* zinc-blende BeTe(110) on cubic GaAs(110): r2SCAN+rVV10 work of separation 1.41 J/m², shortest distance across 2.22 Å, interface dipole -0.102 eV
* tetragonal LaOF(101) on hexagonal MoS2(0001): r2SCAN+rVV10 work of separation 0.363 J/m², shortest distance across 2.93 Å, interface dipole -0.183 eV
* cubic KMgF3(100) on orthorhombic perovskite NaMgF3(101): r2SCAN+rVV10 work of separation 1.40 J/m², shortest distance across 1.98 Å, interface dipole 0.512 eV
* Fm-3m PbF2(110) on R-3m KSmS2(10-14), fit 2: r2SCAN+rVV10 work of separation 0.759 J/m², shortest distance across 2.31 Å, interface dipole -0.357 eV
* Pt(001) in contact with Sr-ended SrHfO3(101) (orthorhombic perovskite structure): r2SCAN+rVV10 (remark: this method failed a lab check: a work of adhesion's change between two substrates) work of separation 1.58 J/m², work of adhesion (at most twice the metal's surface energy) 1.58 J/m², contact angle 112 degrees
* cubic BaF2(111) on tetragonal CuAlS2(110), lattice match 2: r2SCAN+rVV10 work of separation 0.897 J/m², shortest distance across 1.73 Å, interface dipole -1.99 eV
* Fm-3m BaF2(110) on Fm-3m LiI(100): r2SCAN+rVV10 work of separation 0.559 J/m², shortest distance across 1.83 Å, interface dipole -2.78 eV
* cubic FeRh(110) on 4H SiC(10-10): r2SCAN+rVV10 (remark: this method failed a lab check: work of separation) work of separation 3.47 J/m²
* P42/mnm CoGa3(111) on P-3m1 CaI2(0001): r2SCAN+rVV10 (remark: this method failed a lab check: work of separation) work of separation 0.225 J/m²
* cubic Ar(100) on orthorhombic BaGeO3(001): r2SCAN+rVV10 work of separation 0.137 J/m², shortest distance across 3.54 Å, interface dipole -0.117 eV
* Fm-3m ZrB12(110) on Pna21 MgSiN2(010): r2SCAN+rVV10 (remark: this method failed a lab check: work of separation) work of separation 3.04 J/m²
* hexagonal CdS(0001)A on monoclinic Bi2Se3O10(100): r2SCAN+rVV10 work of separation 0.770 J/m², shortest distance across 2.25 Å, interface dipole -1.16 eV